[PBEsol] Zn3In, (001) film, about 8 Å thick, with Pb for the outermost In: work function = 4.21 eV
[PBEsol] delafossite CuAlO2 (space group R-3m, #166), beryllium substituting for aluminum, 1/7 substitution: net spin moment of the cell = 1 μB, largest spin moment on one atom = 0.121 μB
[MACE-MPA-0 (machine-learned potential)] Co3 Ni1 Ti8 (space group C2/m, #12): volume = 14.5 Å³ per atom
[AM05] Nb1 Ru6 V2 Zn3 (space group Immm, #71): calculated band gap = 0.00 eV
[HSE06] As1 Ga4 P3 (space group Cc, #9), tellurium substituting for phosphorus (site 1 of 3), 1/12 substitution: calculated gap between filled and empty levels = 0.000 eV
[PBEsol] As3 La4 Se1 (space group P2/c, #13), neutral arsenic vacancy (site 1 of 3), 32-atom supercell, referenced to the pure elements: defect formation energy = 3.78 eV
[r2SCAN+D3(BJ)-ATM] (010)-oriented Au1 Ba4 Sr1 surface (space group P21/m, #11), 4.2 Å thick film: surface energy = 0.41 J/m²
[r2SCAN] Mg1 Sr5, (10-10) slab, approximately 12 Å in thickness, {11-20}-oriented in the parent hexagonal frame, barium in place of the outermost strontium: work function = 2.42 eV
[HSE06] (11-20)-oriented Ca1 Hg1 I2 surface (space group R-3m, #166), 19.7 Å thick film: ionization potential = 6.01 eV
[r2SCAN] (100)-oriented La3 Ni1 surface (space group Pnma, #62), 10.5 Å thick film: work function = 2.92 eV
[r2SCAN] Na2Li2SrP2 (space group R-3m), Ni substituting for Li, 1 in 14: lattice constant a = 4.417 Å, lattice constant c = 25.73 Å, mean distance from the doped site to its 3 nearest neighbours = 2.405 Å, change in volume per atom = -0.729 %
[r2SCAN+SOC] Cd7 Hg1 Se7 Te1 (space group Cm, #8), neutral cadmium vacancy (site 2 of 7), 32-atom supercell, referenced to the pure elements (remark: doubtful: it includes the strain energy of another functional's geometry): defect formation energy = 3.54 eV
[r2SCAN] InSb-I, molybdenum substituting for indium, 1/16 substitution: net spin moment of the cell = 1.074 μB, largest spin moment on one atom = 0.843 μB
[HSEsol+SOC] Hf5 In2, (100) slab, thickness ≈ 13 Å, indexed as {211} in the underlying cubic cell: work function = 3.75 eV
[r2SCAN] (10-10)-oriented Ba2 S3 Sr1 surface (space group P-3m1, #164), 7.6 Å thick film: calculated band gap = 2.60 eV
[r2SCAN] Cd1 S7 Zn6 (space group R3m, #160): lattice constant a = 3.850 Å, lattice constant c = 66.51 Å
[optPBE-vdW] Pd2 Rh5 Ru1 (space group I4/mmm, #139): density of states within about 0.4 eV of the Fermi level = 1.325 states/eV per atom
[PBEsol] CsCl-type YRh: Poisson's ratio (Hill average) = 0.376, longitudinal speed of sound in a polycrystal = 4.487 km/s, transverse speed of sound in a polycrystal = 1.998 km/s, elastic Debye temperature = 250.0 K
[SevenNet-0+D3(BJ) (machine-learned potential)] I1 Nb1 O2 (space group Pnma, #62): volume = 19.5 Å³ per atom
[r2SCAN+SOC] As4 Hf2 Pd4 Ti1 (space group Pm, #6): calculated gap between filled and empty levels = 0.000 eV
[HSE06] Co15 Li1 Mn8 Si8 (space group F-43m, #216): density of states within about 0.4 eV of the Fermi level = 0.198 states/eV per atom, spin polarisation near the Fermi level = 51.59 %, largest spin moment on one atom = 3.569 μB
[r2SCAN] (010)-oriented S2 Y1 surface (space group C2/m, #12), 6.4 Å thick film: ionization potential = 4.80 eV
[r2SCAN+SOC] Ag1 Cl6 Na2 Pb1 (space group R3, #146), calcium substituting for sodium (site 1 of 2), 1/8 substitution: substitution energy = -3.70 eV
[DD-r2SCANH] MgZnSSe (space group Cm), Cu substituting for Zn (next to 1 S and 3 Se), 1 in 8 (remark: doubtful: the run may have ended in a false, metastable or unconverged electronic or spin state): calculated widest gap near the Fermi level = 2.261 eV, calculated gap between filled and empty levels = 0.000 eV